Relaxed structures from a DFT study of the reaction O-Ni(dmap)* + H2O → O-Ni(OH)* + Hdmap (co-reactant's ligand exchange; following O-H* + Ni(dmap)2 → O-Ni(dmap)* + Hdmap; the grafted Ni is bonded to one O of the surface; dmap = 1-dimethylamino-2-propoxo) on α-cristobalite SiO2(101) with 4.9 single silanols per nm²

They can include metastable forms and reference structures, such as a clean host or a free molecule. Learned potentials proposed many of the starting structures, and made any amorphous part.

A slab (C5H27NNiO65Si32, net moment 2 μB), relaxed in r2SCAN+rVV10 with the first 40 atoms held:
131
Lattice="12.8567 0 0 -2.0524 12.6918 0 0 0 25" pbc="T T F"
H 7.08 2.814 6
H 3.353 5.987 6
H -0.375 9.16 6
H 8.755 12.333 6
H 1.73 0.184 6.474
H 10.859 3.357 6.474
H 7.132 6.53 6.474
H 3.405 9.703 6.474
O 5.86 1.102 7.332
O 2.133 4.275 7.332
O 11.262 7.448 7.332
O 7.535 10.621 7.332
Si 6.589 2.542 7.355
Si 2.862 5.715 7.355
Si -0.866 8.888 7.355
Si 8.264 12.061 7.355
Si 2.254 0.294 7.843
O 9.266 0.518 7.774
Si 11.383 3.467 7.843
O 5.539 3.691 7.774
Si 7.656 6.64 7.843
O 1.812 6.864 7.774
Si 3.929 9.813 7.843
O 10.942 10.037 7.774
O 0 2.816 7.898
O 9.129 5.989 7.898
O 5.402 9.162 7.898
O 1.675 12.335 7.898
Si 5.232 0.017 8.345
O 2.383 1.84 8.29
Si 1.505 3.19 8.345
O 11.512 5.013 8.29
Si 10.634 6.363 8.345
O 7.785 8.186 8.29
Si 6.907 9.536 8.345
O 4.058 11.358 8.29
O 7.806 2.577 8.414
O 4.078 5.75 8.414
O 0.351 8.923 8.414
O 9.48 12.096 8.414
Si 10.781 11.244 8.848
Si 9.1 1.716 8.853
O 10.407 2.669 8.865
Si 5.376 4.891 8.855
O 6.681 5.846 8.866
Si 1.648 8.066 8.856
O 2.957 9.012 8.864
O -0.772 12.194 8.865
O 5.268 0.682 9.808
O 1.57 3.822 9.826
O 10.647 6.979 9.84
O 6.945 10.146 9.837
O 8.875 1.13 10.343
O 5.176 4.327 10.358
O 1.419 7.517 10.359
O 10.582 10.707 10.359
O 0.101 2.121 11.171
O 1.908 11.567 11.168
Si 4.652 0.334 11.252
Si 0.899 3.526 11.256
O 9.252 5.297 11.298
Si 10.031 6.717 11.308
O 5.551 8.454 11.297
Si 6.328 9.877 11.299
O 3.564 1.47 11.638
O -0.111 4.732 11.604
O 9.03 7.925 11.691
O 5.297 11.066 11.653
Si 9.412 1.295 11.861
Si 5.67 4.471 11.893
Si 1.945 7.67 11.884
Si -1.726 10.894 11.867
O 10.893 0.67 11.991
O 3.421 7.033 12.008
O -0.248 10.28 12.028
O 7.15 3.863 12.079
O 5.841 0.421 12.338
Si 12.405 1.124 12.33
O 9.528 2.854 12.269
O -1.631 12.446 12.339
O 2.053 3.493 12.395
Si 8.688 4.231 12.389
O 5.753 6.015 12.362
O 11.218 6.716 12.408
Si 4.945 7.411 12.386
O 2.071 9.208 12.358
O 7.506 9.903 12.407
Si 1.302 10.64 12.372
Si 3.374 2.628 12.737
O 4.645 3.618 12.82
Si -0.327 5.84 12.764
Si 8.848 9.09 12.806
O 10.12 10.091 12.845
Si 5.067 12.223 12.766
O 8.425 0.48 12.856
O 0.936 6.848 12.854
O 12.54 1.925 13.731
O 1.523 11.406 13.753
O 8.809 4.855 13.883
O 5.128 8.026 13.882
H 4.95 8.963 14.021
O 3.128 1.837 14.167
H -0.479 4.117 14.158
H 9.696 5.043 14.209
O -0.606 5.077 14.175
O 4.732 11.521 14.2
O 8.746 8.5 14.311
H 3.779 11.509 14.367
H 0.182 1.471 14.471
H 8.013 7.905 14.495
H -0.908 9.442 14.498
H 2.557 2.274 14.81
Ni 0.352 12.388 14.775
H 0.746 9.214 15.103
C -0.276 9.467 15.383
H 10.568 10.99 15.397
H 11.235 0.294 15.582
O 1.079 0.7 15.554
N -0.3 10.815 15.974
H -0.65 8.73 16.104
C -1.686 11.224 16.279
C 0.301 0.033 16.539
C 11.719 0.518 16.535
H 11.681 1.595 16.694
H 1.568 10.559 16.886
H 10.774 10.648 17.126
C 0.554 10.841 17.17
H 11.15 0.032 17.33
H 0.739 0.257 17.523
H 0.574 11.841 17.601
H 0.186 10.134 17.925

A slab (C5H29NNiO66Si32), relaxed in r2SCAN+rVV10 with the first 40 atoms held:
134
Lattice="12.8567 0 0 -2.0524 12.6918 0 0 0 27.5" pbc="T T F"
H 7.08 2.814 6
H 3.353 5.987 6
H -0.375 9.16 6
H 8.755 12.333 6
H 1.73 0.184 6.474
H 10.859 3.357 6.474
H 7.132 6.53 6.474
H 3.405 9.703 6.474
O 5.86 1.102 7.332
O 2.133 4.275 7.332
O 11.262 7.448 7.332
O 7.535 10.621 7.332
Si 6.589 2.542 7.355
Si 2.862 5.715 7.355
Si -0.866 8.888 7.355
Si 8.264 12.061 7.355
Si 2.254 0.294 7.843
O 9.266 0.518 7.774
Si 11.383 3.467 7.843
O 5.539 3.691 7.774
Si 7.656 6.64 7.843
O 1.812 6.864 7.774
Si 3.929 9.813 7.843
O 10.942 10.037 7.774
O 0 2.816 7.898
O 9.129 5.989 7.898
O 5.402 9.162 7.898
O 1.675 12.335 7.898
Si 5.232 0.017 8.345
O 2.383 1.84 8.29
Si 1.505 3.19 8.345
O 11.512 5.013 8.29
Si 10.634 6.363 8.345
O 7.785 8.186 8.29
Si 6.907 9.536 8.345
O 4.058 11.358 8.29
O 7.806 2.577 8.414
O 4.078 5.75 8.414
O 0.351 8.923 8.414
O 9.48 12.096 8.414
Si 10.776 11.237 8.848
Si 9.108 1.721 8.852
O 10.408 2.678 8.865
Si 5.378 4.893 8.854
O 6.681 5.847 8.864
Si 1.649 8.066 8.852
O 2.956 9.016 8.864
O -0.776 12.19 8.866
O 5.241 0.638 9.835
O 1.537 3.827 9.826
O 10.68 7.005 9.822
O 6.927 10.17 9.831
O 1.446 7.488 10.347
O 10.523 10.654 10.33
O 8.943 1.156 10.359
O 5.194 4.335 10.36
O 0.148 2.109 11.24
O 9.242 5.305 11.204
Si 4.603 0.374 11.297
Si 0.897 3.544 11.274
Si 10.015 6.728 11.255
O 5.509 8.482 11.252
Si 6.294 9.898 11.284
O 1.796 11.643 11.291
O -0.153 4.724 11.628
O 8.977 7.912 11.602
O 3.597 1.586 11.659
O 5.272 11.09 11.669
Si 11.089 10.808 11.838
Si 9.446 1.359 11.886
Si 5.681 4.521 11.894
Si 1.934 7.688 11.877
O -0.304 10.159 11.94
O 10.915 0.748 12.131
O 7.162 3.919 12.114
O 3.409 7.06 12.087
O 9.546 2.92 12.29
O 5.79 6.081 12.311
O 2.048 9.227 12.317
O -1.643 12.363 12.259
O 5.81 0.431 12.383
Si 12.476 1.07 12.375
O 2.056 3.584 12.399
Si 8.706 4.294 12.357
O 11.168 6.737 12.391
Si 4.941 7.453 12.374
O 7.466 9.908 12.4
Si 1.192 10.619 12.422
Si -0.368 5.871 12.748
Si 5.078 12.274 12.749
O 8.399 0.571 12.834
Si 3.374 2.726 12.789
O 4.654 3.719 12.847
O 0.902 6.868 12.829
Si 8.784 9.037 12.751
O 10.065 10.021 12.826
O -0.137 1.741 13.842
O 8.918 5.022 13.808
O 5.086 8.162 13.841
O 1.243 11.272 13.844
H 0.774 1.696 14.167
O 3.022 2.082 14.233
H 9.817 4.97 14.16
O -0.705 5.182 14.19
H 8.695 7.362 14.219
H 5.977 8.164 14.213
O 8.491 8.305 14.178
O 4.839 11.637 14.244
H -0.342 4.302 14.342
H -0.535 9.277 14.284
H 4.718 10.68 14.28
H 3.605 1.4 14.605
H 1.622 8.452 14.822
H 3.49 12.453 15.029
C -0.769 9.522 15.316
H -1.335 10.451 15.342
O 4.742 0.104 15.492
H -1.37 8.713 15.748
Ni 1.518 11.234 15.659
C 1.333 8.489 15.87
H 0.775 7.579 16.121
N 0.48 9.679 16.086
H 4.968 0.162 16.436
H 2.226 8.555 16.486
O 1.886 11.429 17.419
C 0.159 9.849 17.533
H -0.643 10.589 17.594
H -0.2 8.897 17.947
C 1.386 10.404 18.233
H 2.135 9.599 18.342
C 1.06 10.933 19.619
H 0.32 11.733 19.55
H 1.962 11.34 20.077
H 0.673 10.142 20.265

A slab (C5H29NNiO66Si32), relaxed in r2SCAN+rVV10 with the first 40 atoms held:
134
Lattice="12.8567 0 0 -2.0524 12.6918 0 0 0 27.5" pbc="T T F"
H 7.08 2.814 6
H 3.353 5.987 6
H -0.375 9.16 6
H 8.755 12.333 6
H 1.73 0.184 6.474
H 10.859 3.357 6.474
H 7.132 6.53 6.474
H 3.405 9.703 6.474
O 5.86 1.102 7.332
O 2.133 4.275 7.332
O 11.262 7.448 7.332
O 7.535 10.621 7.332
Si 6.589 2.542 7.355
Si 2.862 5.715 7.355
Si -0.866 8.888 7.355
Si 8.264 12.061 7.355
Si 2.254 0.294 7.843
O 9.266 0.518 7.774
Si 11.383 3.467 7.843
O 5.539 3.691 7.774
Si 7.656 6.64 7.843
O 1.812 6.864 7.774
Si 3.929 9.813 7.843
O 10.942 10.037 7.774
O 0 2.816 7.898
O 9.129 5.989 7.898
O 5.402 9.162 7.898
O 1.675 12.335 7.898
Si 5.232 0.017 8.345
O 2.383 1.84 8.29
Si 1.505 3.19 8.345
O 11.512 5.013 8.29
Si 10.634 6.363 8.345
O 7.785 8.186 8.29
Si 6.907 9.536 8.345
O 4.058 11.358 8.29
O 7.806 2.577 8.414
O 4.078 5.75 8.414
O 0.351 8.923 8.414
O 9.48 12.096 8.414
Si 9.099 1.716 8.854
O 10.404 2.669 8.865
Si 5.377 4.891 8.852
O 6.679 5.848 8.866
Si 1.648 8.068 8.858
O 2.959 9.012 8.864
Si 10.784 11.244 8.851
O -0.771 12.196 8.863
O 5.299 0.707 9.78
O 1.572 3.795 9.843
O 10.639 6.978 9.84
O 6.902 10.157 9.841
O 8.866 1.127 10.344
O 5.183 4.317 10.352
O 1.421 7.547 10.372
O 10.61 10.706 10.364
Si 4.625 0.385 11.195
O 0.011 2.163 11.179
O 1.908 11.607 11.151
Si 0.887 3.518 11.276
O 9.202 5.342 11.315
Si 10.018 6.744 11.31
O 5.535 8.481 11.339
Si 6.309 9.906 11.319
O 3.524 1.532 11.475
O -0.053 4.78 11.619
O 9.038 7.972 11.68
O 5.269 11.085 11.717
Si 9.39 1.319 11.864
Si 5.652 4.468 11.891
Si 1.931 7.723 11.901
Si -1.717 10.939 11.878
O 10.852 0.671 12.031
O 3.4 7.069 12.041
O 7.13 3.865 12.125
O -0.23 10.361 12.09
O 9.52 2.884 12.236
O 5.819 0.524 12.271
O 5.727 6.014 12.348
O -1.649 12.496 12.312
Si 12.362 1.156 12.356
Si 8.674 4.252 12.397
O 11.204 6.722 12.406
Si 4.931 7.416 12.407
O 2.076 9.265 12.367
O 7.508 9.947 12.4
Si 1.329 10.713 12.398
O 2.008 3.393 12.452
Si 3.375 2.575 12.698
O 4.622 3.605 12.806
Si -0.324 5.876 12.777
Si 8.852 9.133 12.8
O 10.124 10.132 12.848
Si 5.009 12.303 12.752
O 8.37 0.55 12.874
O 0.909 6.923 12.874
O 12.492 1.93 13.762
O 1.649 11.495 13.759
O 8.808 4.836 13.906
O 5.148 7.983 13.918
O 3.342 1.677 14.078
H 4.888 8.889 14.106
H -0.416 4.171 14.207
H 9.698 5.023 14.227
O -0.619 5.118 14.184
H 3.581 11.557 14.201
O 4.547 11.744 14.224
O 8.737 8.533 14.3
H 0.267 1.555 14.465
H 7.986 7.962 14.484
H -0.941 9.715 14.481
H 4.216 1.684 14.579
Ni 0.454 12.611 14.695
H 6.201 2.313 14.932
H 0.762 9.453 14.932
H 6.102 0.786 15.083
O 5.651 1.618 15.311
C -0.217 9.759 15.291
O 1.235 0.954 15.51
H 10.663 11.332 15.497
N -0.144 11.133 15.828
H 11.413 0.69 15.915
H -0.538 9.082 16.089
C -1.493 11.538 16.311
H 1.811 10.837 16.521
C 0.578 0.333 16.595
C 12.036 0.891 16.788
H 12.085 1.971 16.931
C 0.849 11.147 16.925
H 11.083 10.928 17.18
H 0.941 12.146 17.344
H 1.152 0.524 17.516
H 11.564 0.449 17.667
H 0.544 10.447 17.712

A slab (C5H29NNiO66Si32), relaxed in r2SCAN+rVV10 with the first 40 atoms held:
134
Lattice="12.8567 0 0 -2.0524 12.6918 0 0 0 27.5" pbc="T T F"
H 7.08 2.814 6
H 3.353 5.987 6
H -0.375 9.16 6
H 8.755 12.333 6
H 1.73 0.184 6.474
H 10.859 3.357 6.474
H 7.132 6.53 6.474
H 3.405 9.703 6.474
O 5.86 1.102 7.332
O 2.133 4.275 7.332
O 11.262 7.448 7.332
O 7.535 10.621 7.332
Si 6.589 2.542 7.355
Si 2.862 5.715 7.355
Si -0.866 8.888 7.355
Si 8.264 12.061 7.355
Si 2.254 0.294 7.843
O 9.266 0.518 7.774
Si 11.383 3.467 7.843
O 5.539 3.691 7.774
Si 7.656 6.64 7.843
O 1.812 6.864 7.774
Si 3.929 9.813 7.843
O 10.942 10.037 7.774
O 0 2.816 7.898
O 9.129 5.989 7.898
O 5.402 9.162 7.898
O 1.675 12.335 7.898
Si 5.232 0.017 8.345
O 2.383 1.84 8.29
Si 1.505 3.19 8.345
O 11.512 5.013 8.29
Si 10.634 6.363 8.345
O 7.785 8.186 8.29
Si 6.907 9.536 8.345
O 4.058 11.358 8.29
O 7.806 2.577 8.414
O 4.078 5.75 8.414
O 0.351 8.923 8.414
O 9.48 12.096 8.414
Si 9.098 1.716 8.856
O 10.406 2.668 8.865
Si 5.374 4.89 8.854
O 6.68 5.843 8.867
Si 1.65 8.07 8.857
O 2.961 9.011 8.863
Si 10.781 11.244 8.851
O -0.771 12.194 8.864
O 5.281 0.691 9.798
O 1.578 3.821 9.821
O 6.936 10.145 9.838
O 10.663 6.945 9.861
O 8.859 1.141 10.348
O 5.145 4.327 10.354
O 1.426 7.557 10.375
O 10.589 10.713 10.365
O 0.058 2.133 11.148
Si 4.654 0.337 11.234
Si 0.886 3.518 11.236
O 1.926 11.564 11.154
O 9.197 5.297 11.298
Si 10.031 6.686 11.324
O 5.553 8.449 11.308
Si 6.324 9.878 11.303
O 3.545 1.463 11.584
O -0.102 4.75 11.56
O 9.074 7.928 11.704
O 5.293 11.063 11.667
Si 9.381 1.304 11.873
Si 5.627 4.456 11.893
Si 1.931 7.725 11.905
Si -1.731 10.926 11.876
O 10.863 0.687 11.998
O 7.101 3.834 12.064
O 3.401 7.077 12.054
O -0.246 10.34 12.056
O 5.842 0.449 12.315
Si 12.371 1.153 12.33
O 9.486 2.864 12.289
O -1.662 12.479 12.336
O 2.03 3.46 12.379
Si 8.628 4.231 12.387
O 5.712 5.999 12.371
Si 4.941 7.415 12.401
O 2.046 9.252 12.415
O 7.512 9.898 12.399
Si 1.304 10.707 12.405
O 11.177 6.599 12.476
Si 3.347 2.587 12.712
O 4.599 3.605 12.822
Si -0.291 5.812 12.761
Si 8.859 9.098 12.807
Si 5.042 12.228 12.77
O 8.405 0.479 12.869
O 0.909 6.889 12.853
O 10.125 10.104 12.852
O 12.495 1.968 13.721
O 1.562 11.526 13.75
O 8.692 4.868 13.879
O 5.159 8.022 13.898
H 4.934 8.947 14.05
O 3.106 1.761 14.123
H -0.538 4.034 14.072
O -0.341 4.983 14.17
H 9.506 5.292 14.164
O 4.654 11.535 14.192
O 8.73 8.501 14.31
H 3.691 11.553 14.323
H 0.206 1.562 14.46
H 7.909 8.042 14.513
H -0.932 9.683 14.473
Ni 0.366 12.604 14.701
H 2.725 2.371 14.801
H 1.461 4.399 15.005
H 0.766 9.466 14.962
H 2.943 4.723 15.201
C -0.23 9.744 15.299
O 2.283 4.046 15.383
O 1.133 0.932 15.529
H 10.609 11.271 15.465
H 11.312 0.6 15.83
N -0.203 11.118 15.837
H -0.552 9.058 16.09
C -1.569 11.492 16.294
C 0.455 0.286 16.588
H 1.75 10.887 16.562
C 11.893 0.806 16.73
H 11.907 1.885 16.89
C 0.771 11.161 16.951
H 11.002 10.873 17.155
H 0.82 12.161 17.375
H 0.991 0.487 17.53
H 11.394 0.339 17.582
H 0.476 10.448 17.73

A slab (C5H29NNiO66Si32, net moment 2 μB), relaxed in r2SCAN+rVV10 with the first 40 atoms held:
134
Lattice="12.8567 0 0 -2.0524 12.6918 0 0 0 27.5" pbc="T T F"
H 7.08 2.814 6
H 3.353 5.987 6
H -0.375 9.16 6
H 8.755 12.333 6
H 1.73 0.184 6.474
H 10.859 3.357 6.474
H 7.132 6.53 6.474
H 3.405 9.703 6.474
O 5.86 1.102 7.332
O 2.133 4.275 7.332
O 11.262 7.448 7.332
O 7.535 10.621 7.332
Si 6.589 2.542 7.355
Si 2.862 5.715 7.355
Si -0.866 8.888 7.355
Si 8.264 12.061 7.355
Si 2.254 0.294 7.843
O 9.266 0.518 7.774
Si 11.383 3.467 7.843
O 5.539 3.691 7.774
Si 7.656 6.64 7.843
O 1.812 6.864 7.774
Si 3.929 9.813 7.843
O 10.942 10.037 7.774
O 0 2.816 7.898
O 9.129 5.989 7.898
O 5.402 9.162 7.898
O 1.675 12.335 7.898
Si 5.232 0.017 8.345
O 2.383 1.84 8.29
Si 1.505 3.19 8.345
O 11.512 5.013 8.29
Si 10.634 6.363 8.345
O 7.785 8.186 8.29
Si 6.907 9.536 8.345
O 4.058 11.358 8.29
O 7.806 2.577 8.414
O 4.078 5.75 8.414
O 0.351 8.923 8.414
O 9.48 12.096 8.414
Si 5.38 4.895 8.845
Si 1.647 8.061 8.846
Si 9.1 1.715 8.858
O 10.407 2.668 8.866
O 6.681 5.852 8.864
O 2.951 9.016 8.866
Si 10.785 11.242 8.852
O -0.774 12.2 8.863
O 5.201 0.707 9.803
O 1.56 3.814 9.83
O 10.652 6.995 9.832
O 6.939 10.17 9.829
O 5.205 4.322 10.341
O 1.422 7.433 10.316
O 8.878 1.133 10.354
O 10.643 10.684 10.364
O 0.104 2.132 11.219
O 1.851 11.658 11.241
Si 4.613 0.42 11.275
Si 0.894 3.543 11.269
O 9.304 5.3 11.304
Si 10.049 6.738 11.305
O 5.509 8.512 11.274
Si 6.318 9.914 11.292
O -0.127 4.748 11.6
O 3.568 1.563 11.749
O 9.027 7.93 11.68
O 5.292 11.107 11.66
Si 1.982 7.615 11.821
Si 9.422 1.294 11.874
Si 5.732 4.525 11.857
Si -1.694 10.879 11.887
O 10.898 0.656 12
O 3.455 6.97 11.963
O 7.193 3.881 12.064
O -0.219 10.274 12.139
O 2.14 9.179 12.166
O 5.857 0.504 12.301
O 9.557 2.851 12.277
O 5.859 6.082 12.267
Si 4.962 7.42 12.34
O -1.607 12.437 12.326
Si 12.412 1.103 12.353
O 2.041 3.563 12.414
Si 8.73 4.237 12.391
O 11.245 6.769 12.396
O 7.5 9.913 12.395
Si 1.365 10.586 12.374
Si 3.402 2.785 12.809
O 4.681 3.759 12.807
Si -0.317 5.869 12.753
O 0.97 6.852 12.833
Si 8.843 9.096 12.795
O 10.119 10.091 12.84
Si 5.045 12.271 12.759
O 8.422 0.498 12.884
O 12.536 1.836 13.789
O 1.766 11.142 13.816
O 8.848 4.859 13.886
O 5.121 7.999 13.853
H 4.91 8.923 14.018
H 3.644 11.293 14.084
H -0.42 4.188 14.208
H 9.737 5.038 14.213
O -0.624 5.132 14.172
O 4.579 11.591 14.18
O 3.302 2.265 14.346
O 8.728 8.499 14.296
H 0.303 1.411 14.447
H 8.015 7.876 14.461
H 2.452 1.979 14.765
H -1.16 9.802 14.876
Ni 0.691 12.204 14.922
O 1.436 0.816 15.424
H 4.316 1.23 15.393
H 0.423 9.173 15.375
H 3.163 12.659 15.477
C -0.487 9.661 15.721
O 4.393 0.35 15.825
H 10.703 11.471 16.038
H 11.747 1.036 16.331
N -0.141 10.969 16.312
H -0.985 9.026 16.463
C 0.947 0.508 16.719
C -1.358 11.697 16.754
C 12.542 1.289 17.034
H -0.12 2.359 16.959
H 1.715 10.32 17.04
C 0.804 10.779 17.423
H 1.72 0.765 17.462
H -1.671 11.344 17.745
H 1.057 11.739 17.866
H 12.195 1.074 18.047
H 0.366 10.125 18.186

A slab (C5H27NNiO65Si32), relaxed in r2SCAN+rVV10 with the first 40 atoms held:
131
Lattice="12.8567 0 0 -2.0524 12.6918 0 0 0 27.5" pbc="T T F"
H 7.08 2.814 6
H 3.353 5.987 6
H -0.375 9.16 6
H 8.755 12.333 6
H 1.73 0.184 6.474
H 10.859 3.357 6.474
H 7.132 6.53 6.474
H 3.405 9.703 6.474
O 5.86 1.102 7.332
O 2.133 4.275 7.332
O 11.262 7.448 7.332
O 7.535 10.621 7.332
Si 6.589 2.542 7.355
Si 2.862 5.715 7.355
Si -0.866 8.888 7.355
Si 8.264 12.061 7.355
Si 2.254 0.294 7.843
O 9.266 0.518 7.774
Si 11.383 3.467 7.843
O 5.539 3.691 7.774
Si 7.656 6.64 7.843
O 1.812 6.864 7.774
Si 3.929 9.813 7.843
O 10.942 10.037 7.774
O 0 2.816 7.898
O 9.129 5.989 7.898
O 5.402 9.162 7.898
O 1.675 12.335 7.898
Si 5.232 0.017 8.345
O 2.383 1.84 8.29
Si 1.505 3.19 8.345
O 11.512 5.013 8.29
Si 10.634 6.363 8.345
O 7.785 8.186 8.29
Si 6.907 9.536 8.345
O 4.058 11.358 8.29
O 7.806 2.577 8.414
O 4.078 5.75 8.414
O 0.351 8.923 8.414
O 9.48 12.096 8.414
Si 10.782 11.244 8.848
Si 9.099 1.716 8.855
O 10.406 2.669 8.865
Si 5.376 4.892 8.855
O 6.681 5.845 8.866
Si 1.648 8.067 8.858
O 2.958 9.011 8.864
O -0.772 12.196 8.864
O 5.287 0.685 9.801
O 1.564 3.81 9.833
O 10.643 6.978 9.84
O 6.937 10.147 9.838
O 8.869 1.132 10.345
O 5.171 4.329 10.358
O 1.417 7.538 10.369
O 10.594 10.708 10.36
Si 4.652 0.338 11.232
O 0.061 2.139 11.19
O 1.909 11.572 11.159
Si 0.885 3.528 11.263
O 9.235 5.308 11.301
Si 10.02 6.725 11.307
O 5.541 8.463 11.306
Si 6.317 9.888 11.301
O 3.552 1.478 11.569
O -0.099 4.754 11.611
O 9.024 7.939 11.683
O 5.287 11.08 11.652
Si 9.391 1.301 11.868
Si 5.656 4.475 11.897
Si 1.933 7.7 11.897
Si -1.728 10.912 11.873
O 10.869 0.673 12.01
O 3.405 7.056 12.026
O 7.136 3.873 12.093
O -0.247 10.318 12.061
O 5.829 0.448 12.326
Si 12.377 1.132 12.348
O 9.512 2.862 12.268
O -1.646 12.465 12.334
O 2.036 3.463 12.41
Si 8.676 4.241 12.394
O 5.726 6.017 12.37
O 11.205 6.722 12.409
Si 4.933 7.423 12.397
O 2.06 9.235 12.382
O 7.496 9.915 12.407
Si 1.307 10.679 12.394
Si 3.372 2.605 12.695
O 4.627 3.608 12.812
Si -0.333 5.859 12.771
Si 8.841 9.103 12.801
O 10.111 10.105 12.841
Si 5.043 12.235 12.766
O 8.401 0.492 12.865
O 0.919 6.88 12.864
O 12.5 1.911 13.763
O 1.58 11.462 13.759
O 8.803 4.863 13.887
O 5.128 8.034 13.892
H 4.938 8.968 14.035
O 3.16 1.742 14.1
H -0.484 4.137 14.171
O -0.612 5.096 14.181
H 9.691 5.059 14.209
O 4.669 11.533 14.189
O 8.741 8.506 14.303
H 3.705 11.522 14.314
H 0.241 1.53 14.47
H 8 7.921 14.489
H -1.089 9.766 14.52
Ni 0.427 12.562 14.701
H 2.642 2.168 14.804
H 0.614 9.415 14.906
C -0.336 9.76 15.303
O 1.297 0.979 15.574
H 10.634 11.424 15.615
N -0.173 11.12 15.859
H 11.498 0.835 16.095
H -0.663 9.086 16.103
C -1.479 11.59 16.399
H 1.793 10.726 16.463
C 0.667 0.382 16.694
C 12.161 0.999 16.946
C 0.864 11.068 16.913
H 12.262 2.074 17.1
H -1.755 10.991 17.276
H 1.017 12.054 17.346
H 1.293 0.544 17.586
H 0.559 10.368 17.699
H 11.7 0.567 17.837

A slab (C5H27NNiO65Si32, net moment 2 μB), relaxed in r2SCAN+rVV10 with the first 40 atoms held:
131
Lattice="12.8567 0 0 -2.0524 12.6918 0 0 0 27.5" pbc="T T F"
H 7.08 2.814 6
H 3.353 5.987 6
H -0.375 9.16 6
H 8.755 12.333 6
H 1.73 0.184 6.474
H 10.859 3.357 6.474
H 7.132 6.53 6.474
H 3.405 9.703 6.474
O 5.86 1.102 7.332
O 2.133 4.275 7.332
O 11.262 7.448 7.332
O 7.535 10.621 7.332
Si 6.589 2.542 7.355
Si 2.862 5.715 7.355
Si -0.866 8.888 7.355
Si 8.264 12.061 7.355
Si 2.254 0.294 7.843
O 9.266 0.518 7.774
Si 11.383 3.467 7.843
O 5.539 3.691 7.774
Si 7.656 6.64 7.843
O 1.812 6.864 7.774
Si 3.929 9.813 7.843
O 10.942 10.037 7.774
O 0 2.816 7.898
O 9.129 5.989 7.898
O 5.402 9.162 7.898
O 1.675 12.335 7.898
Si 5.232 0.017 8.345
O 2.383 1.84 8.29
Si 1.505 3.19 8.345
O 11.512 5.013 8.29
Si 10.634 6.363 8.345
O 7.785 8.186 8.29
Si 6.907 9.536 8.345
O 4.058 11.358 8.29
O 7.806 2.577 8.414
O 4.078 5.75 8.414
O 0.351 8.923 8.414
O 9.48 12.096 8.414
Si 10.781 11.244 8.848
Si 9.1 1.716 8.853
O 10.407 2.669 8.866
Si 5.376 4.892 8.855
O 6.681 5.846 8.866
Si 1.648 8.066 8.856
O 2.957 9.012 8.865
O -0.771 12.194 8.865
O 5.268 0.681 9.809
O 1.569 3.821 9.826
O 10.647 6.98 9.84
O 6.945 10.146 9.837
O 8.875 1.13 10.343
O 5.176 4.327 10.358
O 1.419 7.517 10.359
O 10.583 10.709 10.359
O 0.1 2.121 11.172
O 1.907 11.568 11.17
Si 4.651 0.335 11.252
Si 0.898 3.527 11.256
O 9.251 5.297 11.296
Si 10.03 6.718 11.307
O 5.548 8.456 11.297
Si 6.327 9.878 11.299
O 3.564 1.471 11.637
O -0.113 4.732 11.603
O 9.029 7.926 11.69
O 5.297 11.069 11.652
Si 9.411 1.296 11.861
Si 5.67 4.473 11.894
Si 1.944 7.669 11.884
Si -1.727 10.896 11.868
O 10.892 0.671 11.992
O 3.42 7.032 12.009
O -0.25 10.282 12.031
O 7.15 3.864 12.082
O 5.84 0.422 12.338
Si 12.403 1.125 12.331
O 9.528 2.854 12.268
O -1.631 12.447 12.342
O 2.052 3.494 12.396
Si 8.689 4.232 12.389
O 5.753 6.017 12.361
O 11.217 6.717 12.408
Si 4.943 7.413 12.387
O 2.069 9.208 12.358
O 7.503 9.903 12.408
Si 1.301 10.64 12.373
Si 3.374 2.63 12.736
O 4.644 3.62 12.82
Si -0.329 5.84 12.764
Si 8.847 9.09 12.805
O 10.117 10.093 12.844
Si 5.066 12.224 12.766
O 8.424 0.482 12.856
O 0.935 6.848 12.854
O 12.537 1.926 13.733
O 1.523 11.404 13.755
O 8.813 4.857 13.882
O 5.125 8.027 13.882
H 4.951 8.964 14.021
O 3.13 1.837 14.165
H -0.481 4.116 14.157
H 9.702 5.04 14.207
O -0.61 5.076 14.174
O 4.73 11.522 14.199
O 8.748 8.498 14.31
H 3.776 11.509 14.365
H 0.183 1.475 14.472
H 8.022 7.894 14.492
H -0.945 9.454 14.501
H 2.561 2.272 14.811
Ni 0.348 12.389 14.77
H 0.712 9.212 15.089
C -0.304 9.474 15.379
H 10.552 11.016 15.415
H 11.238 0.334 15.623
O 1.086 0.713 15.558
N -0.31 10.823 15.97
H -0.677 8.741 16.104
C -1.69 11.244 16.291
C 0.315 0.053 16.552
C 11.739 0.552 16.568
H 11.715 1.631 16.727
H 1.566 10.551 16.857
H 10.776 10.67 17.142
C 0.559 10.842 17.155
H 11.176 0.074 17.373
H 0.769 0.272 17.53
H 0.592 11.842 17.585
H 0.195 10.138 17.914
